First-principles data

crystal  symmetry  system  theory  result  experiment
NaSb  F-43m  -  r2SCAN+D4  density of states N(E) averaged over approximately E_F ± 0.2 eV 1.993 states/eV per atom; average band velocity magnitude at E_F 3.000 10⁵ m/s  -
MgPd6Au  P4/mmm  +4.5% biaxial strain in the (110) plane  DFT-PBEsol  density of states N(E) averaged over approximately E_F ± 0.2 eV 1.039 states/eV per atom; strain energy E_s 47.61 meV/atom; average in-plane normal stress (+ tensile, − compressive) 10.96 GPa  -
ilmenite TiFeO3  -  -  DFT-PBE  density of states N(E) averaged over approximately E_F ± 0.2 eV 0.449 states/eV per atom; DOS spin polarization near E_F -100 %; maximum spin magnetic moment on a single atom 3.576 μ_B  ordered moment = 4 μB (for Fe, approximate, neutron diffraction)
ordered Sn0.25Si0.25Ge0.5  R3m  +2% biaxial (10-10) strain at constant perpendicular cell length  PW91  density of states N(E) averaged over approximately E_F ± 0.2 eV 0.047 states/eV per atom  -